Calculated properties

We ran PBEsol on Ga5N2P3 (space group R3m) and found that its formation energy per atom is -0.24 eV atom⁻¹.

When ScTi4Cu (space group P4/mmm) is calculated with PET-MAD-S 1.6 (machine-learned potential) (remark: doubtful: it relaxed to a cell whose proportions differ from the given one's by over 8%), the formation energy per atom is 0.01 eV atom⁻¹.

We ran MACE-MPA-0 (machine-learned potential) on scandium arsenate (space group I41/a, No. 88) and found that its formation energy per atom is -2.38 eV atom⁻¹.

We ran PET-OMat-S (machine-learned potential) on Y2Ga2AlN5 (space group R3m, No. 160) and found that its formation energy per atom is -0.90 eV atom⁻¹.

We ran r²SCAN on Sn3Ge5 (space group Pmm2) and found that its formation energy per atom is 0.06 eV atom⁻¹.

We ran mBEEF on IrRh4Al5 (space group P4/m) (remark: doubtful: it includes the strain energy of another functional's geometry) and found that its formation energy per atom is -1.26 eV atom⁻¹.

We ran PBEsol on Pb3Ge2Si (space group P3m1) and found that its formation energy per atom is 0.34 eV atom⁻¹.

We ran HSE06 on MnCoNi2Te8 (space group C2/m, No. 12) (remark: not the ground state; doubtful: it includes the strain energy of another functional's geometry) and found that its formation energy per atom is -0.26 eV atom⁻¹.

We ran HSE06 on V3PtB4 (space group Pmmm, No. 47) (remark: doubtful: it includes the strain energy of another functional's geometry) and found that its formation energy per atom is -0.77 eV atom⁻¹.

We ran HSE06 on In4LaY (space group F-43m, No. 216) and found that its formation energy per atom is -0.54 eV atom⁻¹.

We ran r²SCAN on Sc3AuO6 (space group P-1, No. 2) and found that its formation energy per atom is -2.93 eV atom⁻¹.

When Li2SnSSe2 (space group Imm2) is calculated with HSE06, the formation energy per atom is -0.93 eV atom⁻¹.